{"compound": "HfTlF5", "space_group": "P21/c, #14", "method": "r²SCAN", "electronic permittivity by r2SCAN": 2.87}